Si dangling bond (backed by two Si and one O) near the interface of SiO2 on Si(001) under 1.5% biaxial compression, 0.8 Å on the silicon side of interface no. 2
functional: DFT (r2SCAN)
remark: one site in one model; one charge is only metastable; the same calculation in HSE06 failed its lab check
transition level above valence band of Si (0/-1): 0.96 eV

interstitial H near the interfaces of HfO2 over SiO2 on Si(110), 2.3 Å into the amorphous HfO2 from interface 3, the second interface of SiO2 with HfO2, bonded to 1 O at charge +1, bonded to 3 Hf at charge -1
functional: hybrid DFT (HSE06)
remark: one site in one model; one charge is only metastable; its depth differs with its charge; this method missed its lab check
transition level above valence band of Si (+1/0): 3.05 eV
transition level below conduction band of Si (+1/0): -1.93 eV
transition level above valence band of amorphous HfO2 (+1/0): 5.70 eV
transition level below conduction band of amorphous HfO2 (+1/0): -0.15 eV
transition level above valence band of amorphous SiO2 (+1/0): 6.29 eV
transition level below conduction band of amorphous SiO2 (+1/0): 1.18 eV